crystal	case	method	remark	result
hydroxylated α-Al2O3(0001) (15.3 bridging OH/nm²)	band of the O-H stretch of OH bonded to two Al (the lower in wavenumber of 2 such; 2 modes per cell) at the reacting site before the step O-H* + HfCl4 → O-HfCl3* + HCl, 1.4 nm² cell	rev-vdW-DF2	-	avg. bond length (stretching bonds) 0.972 Å
(0001) surface of β-Si3N4 bearing 6.0 NH2 and 6.0 NH per square nanometer	band of the C-H stretch of CH3 bonded to N (the 3rd highest in wavenumber of 4 such; one mode per cell) at the reacting site after the step N-H* + Hf(NEtMe)4 → N-Hf(NEtMe)3* + HNEtMe, 1.5 nm² cell	rev-vdW-DF2	the product may have lower forms	avg. bond length (stretching bonds) 1.108 Å
bare buckled-dimer Si(100)-p(2×2) surface	band of the C-C stretch of CH3 bonded to C (one mode per cell) at the reacting site after the step Hf(NEtMe)4 → Hf(NEtMe)3* + NEtMe*, 1.2 nm² cell	PBEsol	the product may have lower forms	avg. bond length (stretching bonds) 1.517 Å
Ru(0001) (clean)	band of the antisymmetric Ru-O stretch of O bonded to three Ru (2 modes per cell) at the reacting site after the step MoO2Cl2 → MoOCl2* + O*, 1.0 nm² cell	PBEsol	the product may have lower forms	avg. bond length (stretching bonds) 1.979 Å
a-SiO2 terminated by OH at an areal density of 4.1 nm⁻²	band of the Si-O stretch of OH bonded to Si (mixed with the bend of OH bonded to Si; motion of the slab's own bonds; one mode per cell) at the reacting site before the step O-H* + O-Hf(NEtMe)3* → (O)2Hf(NEtMe)2* + HNEtMe (earlier: Hf(NEtMe)4 binds at O-H and loses NEtMe as HNEtMe), 1.5 nm² cell	rev-vdW-DF2	one small patch, and a learned potential made the glass	avg. bond length (stretching bonds) 1.612 Å
GaN(0001), with three Cl for every four top Ga atoms	band of the Ga-Cl stretch of Cl bonded to Ga (mixed with the motion of the slab's own bonds; 3 modes per cell), 1.0 nm² cell	rev-vdW-DF2	the slab has an unscreened polarization field	avg. bond length (stretching bonds) 2.187 Å
hydroxylated monoclinic HfO2(-111) slab carrying 2.3 bridging and 2.3 terminal OH groups per square nanometer	band of the O-H stretch of OH bonded to Hf (3 modes per cell), 1.3 nm² cell	PBEsol	-	avg. bond length (stretching bonds) 0.972 Å
GaAs(110) with OH and H coadsorbed one per site on all first-layer Ga and As atoms respectively	band of the As-H stretch of AsH bonded to three Ga (6 modes per cell), 1.4 nm² cell	r²SCAN+rVV10	-	avg. bond length (stretching bonds) 1.507 Å; interatomic force constant along the bond axis, from the Cartesian Hessian 17.5 eV/Å²
AlN(10-10) with NH2 and H coadsorbed one per site on all first-layer Al and N atoms respectively	band of the symmetric N-H stretch of weakly hydrogen-bonded NH2 bonded to Al (6 modes per cell) at the reacting site before the step N-H* + MoO2Cl2 → N-MoO2Cl* + HCl, 0.9 nm² cell	rev-vdW-DF2	-	avg. bond length (stretching bonds) 1.025 Å
Ge(100)-(2×1), with one OH and one H on each dimer, and every OH on the same side of the row	band of the antisymmetric Mo-O stretch of O bonded to Mo (mixed with the bend of OH bonded to Ge; one mode per cell) at the reacting site after the step O-H* + MoO2Cl2 → O-MoO2Cl* + HCl, 1.3 nm² cell	r²SCAN+rVV10	the product may have lower forms	avg. bond length (stretching bonds) 1.700 Å; interatomic force constant along the bond axis, from the Cartesian Hessian 44.6 eV/Å²; participation of the named motion in the band 72 %
clean Si0.75Ge0.25(001)-2×1	band of the symmetric Ge-H stretch of GeH3 bonded to Si (one mode per cell) at the reacting site after the step GeH4(g) → GeH3* + H* (at the two atoms of one dimer (bare Si and bare Si)), 2.4 nm² cell	PBEsol	the product may have lower forms	avg. bond length (stretching bonds) 1.539 Å